Within harmonic transition-state theory on r2SCAN+rVV10//rev-vdW-DF2, the surface step SiCl2N(C(CH3)(NCH3))(CH3)* → SiClN(C(CH3)(NCH3))(CH3)* + Cl* on the Ni/Si-terminated NiSi(010) surface (axes b < a < c) (remark: the same calculation in rev-vdW-DF2 missed its lab check on barriers) is found to have a log10(k_f/s⁻¹) at 200 °C of 11.6, a log10(k_f/s⁻¹) at 300 °C of 11.8, a log10(k_f/s⁻¹) at 400 °C of 12.0 and a log10 of the reverse reaction rate per site in s⁻¹ at unit coverages and 300 °C of 6.7.
Within harmonic transition-state theory on rev-vdW-DF2, the dissociation of adsorbed SiI3CH3 into adsorbed SiI2CH3 and I on the Si/Ti-terminated Ti5Si3(0001) surface (remark: this method missed its lab check on barriers; the program warned about an electronic state; it probably has a faster way to split; DFT didn't follow the whole path) is found to have a log10(k_f/s⁻¹) at 200 °C of 10.5, a log10(k_f/s⁻¹) at 300 °C of 10.9, a log10(k_f/s⁻¹) at 400 °C of 11.1, a log10 of the reverse reaction rate per site in s⁻¹ at unit coverages and 300 °C of -18.5 and a log10 of the reactive sticking coefficient at 300 °C of 0.0.
the H2O(a) + O(a) → 2 OH(a) step at the iridium (100) surface was studied in harmonic transition-state theory on r2SCAN+rVV10//rev-vdW-DF2 (remark: the same calculation in rev-vdW-DF2 missed its lab check on barriers; a lower minimum lies just before the saddle), where its log10 of the forward rate constant in s⁻¹ at 200 °C, per site at unit coverages equals 13.0, its log10 of the forward rate constant in s⁻¹ at 300 °C, per site at unit coverages equals 13.1 and its log10 of the forward rate constant in s⁻¹ at 400 °C, per site at unit coverages equals 13.1.
Within harmonic transition-state theory on rev-vdW-DF2, the surface reaction Ni(tmeda)Cl2(a) + Al(CH3)2Cl(a) → Ni(tmeda)Cl(a) + Al(CH3)2Cl2(a) on a slab of Al-terminated NiAl(100) (tmeda: tetramethylethylenediamine) (remark: this method missed its lab check on barriers; the barrier may be far too high, as the path may not begin at the reactant's lowest pose) is found to have a log10 of the forward rate constant in s⁻¹ at 200 °C, per site at unit coverages of -1.0, a log10 of the forward rate constant in s⁻¹ at 300 °C, per site at unit coverages of 1.6, a log10 of the forward rate constant in s⁻¹ at 400 °C, per site at unit coverages of 3.4 and a log10 of the reverse reaction rate per site in s⁻¹ at unit coverages and 300 °C of 2.8.